Computed values

ScBN2 (R-3m, rhombohedral) was studied in PBEsol, where its DOS near E_F (about ±0.2 eV) equals 0.020 states/eV per atom.
GeSSe (P-3m1, trigonal) was studied in LDA, where its DOS near E_F (about ±0.2 eV) equals 0.221 states/eV per atom, its G_Hill equals 21.62 GPa, its Hill-averaged Young's modulus equals 55.53 GPa, its stiffness matrix element C11 equals 135.6 GPa, its stiffness matrix element C12 equals 54.45 GPa and its stiffness matrix element C13 equals 19.32 GPa.